DFT results

Si40O40N18C10H14 model of amorphous SiOCN with 11 at.% hydrogen, reaction Si-O + HF → Si-F + H-O of one molecule with one Si-O bond, mean over 3 typical bonds / rev-vdW-DF2 on r2SCAN+rVV10 geometries (remark: the same calculation in r2SCAN+rVV10 missed its lab check on reaction energies; the glass is a bond-switching model; at some sites the attacked bond doesn't fully break) / reaction energy (from the free gas and the empty glass, negative if favourable) 0.55 eV
amorphous SiO2 with 1.4 free OH per nm², etch step (*O)3SiF + HCl(g) → (*O)2SiClF + *OH (HCl breaking the Si-O back bond), at the Si that starts bonded to F at 1.58, O at 1.63, O at 1.63 and O at 1.65 Å, whose 1.65 Å bond breaks, 1.45 nm² cell / HSE06-D3(BJ)//r2SCAN+rVV10 with a ωB97M-V cluster correction (remark: not checked against measurements; one patch of a glass that a learned potential made; one site of one small amorphous model; other bonds change too; the surface is metastable, as it has a lower form) / reaction energy (from the separated reactants to the product) -1.25 eV
amorphous WO3 with an OH density of 4.1 nm⁻², as a model of native W oxide, reaction HfCpCl3 → Hf(C5H5)Cl2* + Cl* (HfCpCl3 = trichloro(cyclopentadienyl)hafnium), 1.46 nm² cell / optB88-vdW//r2SCAN+rVV10 (remark: not checked against measurements; one patch of a glass that a learned potential made) / reaction energy (from the separated reactants to the adsorbed products) -0.20 eV
clean (111) facet of Cu, reaction SiH3(NiPr2) → C6H16NSi* + H* (by C-H scission; SiH3(NiPr2) = (diisopropylamino)silane) at a full inhibitor layer of butanethiol (bound by BuSH → C4H9S* + ½ H2; 6.1 per nm²), less one molecule per cell,, 1.48 nm² cell / r2SCAN+rVV10 (remark: not checked against measurements; other bonds change too) / reaction energy (from the separated reactants to the adsorbed products) 1.30 eV